Within DFT (r2SCAN), In₃PtLaLi (Cmcm) (spin polarisation off) is found to have a mass density of 7.97 g/cm3, a cohesion energy of 3.72 eV/atom and an electronic density of states at the Fermi level N(EF) of 0.44 per eV per atom.
BiLuTe₂S (Pnma) was studied in r2SCAN+D4, where its mass density equals 7.63 g/cm3 and its ΔE vs. competing phases equals 87 meV/atom.
Within r2SCAN+rVV10, Sr₂BaB₂N₄ (I4/mmm) is found to have a mass density of 4.31 g/cm3, a ΔE vs. competing phases of 76 meV/atom and a cohesion energy of 5.44 eV/atom.
MnCs₂P₂ (Ibam) was studied in DFT (r2SCAN), where its mass density equals 3.75 g/cm3, its ΔE vs. competing phases equals 107 meV/atom, its cohesion energy equals 2.78 eV/atom and its electronic density of states at the Fermi level N(EF) equals 0.26 per eV per atom.
Within DFT (r2SCAN), SrTcN3 (C2/c) is found to have a mass density of 4.56 g/cm3 and a cohesion energy of 5.02 eV/atom.
Sr(OH)2 (Pnma) was studied in r2SCAN+rVV10, where its mass density equals 3.55 g/cm3, its ΔE vs. competing phases equals -55 meV/atom and its cohesion energy equals 4.48 eV/atom.
Within r2SCAN+U, Fe₂LiSbO₆ (Pnn2) is found to have a mass density of 5.26 g/cm3 and a ΔE vs. competing phases of 34 meV/atom.
Within DFT (r2SCAN), MgAgAs-type SnAuLu is found to have a mass density of 11.32 g/cm3, a ΔE vs. competing phases of -163 meV/atom and a cohesion energy of 4.55 eV/atom.